Calculated properties

crystal & space group & case & method & remark & result \\
\hline
cubic TiPtSi & #216 & (001) plane strained biaxially by +0.5% & GW (G0W0 from r2SCAN) & - & theoretical bandgap 1.33 eV \\
orthorhombic NiAgCu$_3$ & #44 & (001) plane strained biaxially by +3% & PBEsol & without LO-TO splitting & highest phonon wavenumber at q = 0 (without LO–TO splitting) 236 cm⁻¹ \\